Calculated properties

formula, space group, functional, result
LaTiAsO2, Cmcm, HSE, theoretical Eg 0.00 eV
HgPaCl4, Imma, r2SCAN+rVV10, 5d orbital population per Hg atom (occupied states) 10; occupied Hg 5d band center relative to the valence band maximum -4.73 eV; 6d orbital population per Pa atom (occupied states) 2.0; 5f orbital population per Pa atom (occupied states) 1.8; occupied Pa 5f band center relative to the valence band maximum -1.53 eV; 3p orbital population per Cl atom (occupied states) 5.2
CaFe3N3, "P2_1/m, No. 11", r²SCAN, mean Bader charge on calcium atoms 1.49 e; mean Bader charge on iron atoms 1.01 e; mean Bader charge on nitrogen atoms -1.50 e
KCuHgBr4, "P2_1/m, No. 11", r2SCAN+rVV10, mean Bader charge on potassium atoms 0.87 e; mean Bader charge on copper atoms 0.59 e; mean Bader charge on mercury atoms 0.65 e; mean Bader charge on bromine atoms -0.53 e